Computed values

DD-PBE0 on HSE06 geometries gives the Na-Zn pair (Na_i–Zn_Si) in Si (charge 0, spin 1/2, about Cs symmetry, nucleus: Si with 4 Si at 2.35 to 2.36 Å, 6.05 Å from the atom with the most spin) (remark: probably depends on the cell's size; the isotropic part lacks core polarization) an isotropic ²⁹Si hyperfine coupling a of -5.13 MHz and an axial ²⁹Si hyperfine coupling b (A∥ = a + 2b) of -3.53 MHz. HSE06 predicts that the Cl-B pair (Cl_C–B_Si) in 4H-SiC (4H polytype, charge +1, spin 1/2, on the hexagonal site of C and the quasi-cubic site of Si, about C1 symmetry, nucleus: Si with 3 C at 1.83 Å, 1 Cl at 2.48 Å and 3 Si at 2.64 Å, with the most spin) (remark: the isotropic part lacks core polarization) has an isotropic ²⁹Si hyperfine coupling a of -102 MHz and an axial ²⁹Si hyperfine coupling b (A∥ = a + 2b) of -46.5 MHz. PBEsol on HSE06 geometries predicts that the Mg-Ge pair (Mg_Si–Ge_Si) in alpha-quartz SiO2 (P3_221, no. 154) (charge -1, spin 1/2, about C1 symmetry, nucleus: Si with 4 O at 1.61 to 1.62 Å, 5.78 Å from the atom with the most spin) (remark: HSE06, which gave the structure, may spread the hole too far; the isotropic part lacks core polarization) has an isotropic ²⁹Si hyperfine coupling a of 1.25 MHz and an axial ²⁹Si hyperfine coupling b (A∥ = a + 2b) of -0.25 MHz. DD-PBE0 on HSE06 geometries gives interstitial Ag in β-Si3N4 (P63/m) (charge 0, spin 1/2, about C3h symmetry, nucleus: Si with 4 N at 1.72 to 1.77 Å, 2.71 Å from the atom with the most spin, mean of 3 alike) (remark: the isotropic part lacks core polarization) an isotropic ²⁹Si hyperfine coupling a of 3.85 MHz and an axial ²⁹Si hyperfine coupling b (A∥ = a + 2b) of -1.00 MHz. HSE06 predicts that the Si-Si pair (Si_As–Si_As) in GaAs (gallium arsenide) (charge -1, spin 1/2, about C2v symmetry, nucleus: Si with 4 Ga at 2.38 to 2.44 Å, part of the defect and with the most spin, mean of 2 alike) (remark: probably depends on the cell's size; the isotropic part lacks core polarization) has an isotropic ²⁹Si hyperfine coupling a of -8.71 MHz and an axial ²⁹Si hyperfine coupling b (A∥ = a + 2b) of -20.7 MHz. PBEsol on HSE06 geometries predicts that a Se-on-Si substitution (Se_Si) in zinc-blende Si0.5Ge0.5 (an ordered alloy, charge +1, spin 1/2, about Td symmetry, nucleus: Si with 4 Ge at 2.40 Å, 5.92 Å from the atom with the most spin, mean of 12 alike) (remark: the isotropic part lacks core polarization) has an isotropic ²⁹Si hyperfine coupling a of -13.7 MHz and an axial ²⁹Si hyperfine coupling b (A∥ = a + 2b) of -0.62 MHz. r2SCAN on HSE06 geometries predicts that a Fe-on-Hf substitution (Fe_Hf) in hafnon (HfSiO4) (charge -1, spin 5/2, about D2d symmetry, nucleus: Si with 4 O at 1.61 to 1.64 Å, 2.99 Å from the atom with the most spin, mean of 2 alike) (remark: the isotropic part lacks core polarization) has an isotropic ²⁹Si hyperfine coupling a of 1.43 MHz and an axial ²⁹Si hyperfine coupling b (A∥ = a + 2b) of -0.50 MHz. r2SCAN on HSE06 geometries gives the Cu-Si pair (Cu_i–Si_Hf) in monoclinic HfO2 (P2_1/c, no. 14) (charge +2, spin 1/2, about C1 symmetry, nucleus: Si with 5 O at 1.65 to 1.84 Å and 1 Cu at 2.52 Å, part of the defect, 2.52 Å from the atom with the most spin) (remark: the isotropic part lacks core polarization) an isotropic ²⁹Si hyperfine coupling a of 8.15 MHz and an axial ²⁹Si hyperfine coupling b (A∥ = a + 2b) of -0.49 MHz. HSE06 predicts that C on N's site next to P on Si's site in Si2N2O (Cmc21) (charge +1, spin 1/2, about C1 symmetry, nucleus: Si with 1 O at 1.62 Å, 2 N at 1.71 to 1.72 Å and 1 C at 1.83 Å, 1.83 Å from the atom with the most spin, mean of 2 alike) (remark: the isotropic part lacks core polarization) has an isotropic ²⁹Si hyperfine coupling a of 33.6 MHz and an axial ²⁹Si hyperfine coupling b (A∥ = a + 2b) of 0.91 MHz. DD-PBE0 on HSE06 geometries predicts that the vacancy-F pair (V_O–F_O) in zircon (ZrSiO4) (charge 0, spin 1/2, about Cs symmetry, nucleus: Si with 2 O at 1.68 Å, with the most spin) (remark: this charge is never the stable one; the isotropic part lacks core polarization) has an isotropic ²⁹Si hyperfine coupling a of 13.5 MHz and an axial ²⁹Si hyperfine coupling b (A∥ = a + 2b) of -49.1 MHz. PBEsol on HSE06 geometries gives the vacancy-Si pair (V_Al–Si_Al) in AlN (aluminum nitride) (charge 0, spin 1, about C1 symmetry, nucleus: Si with 4 N at 1.69 to 1.80 Å, part of the defect, 5.01 Å from the atom with the most spin) (remark: the isotropic part lacks core polarization) an isotropic ²⁹Si hyperfine coupling a of 0.61 MHz and an axial ²⁹Si hyperfine coupling b (A∥ = a + 2b) of -0.21 MHz.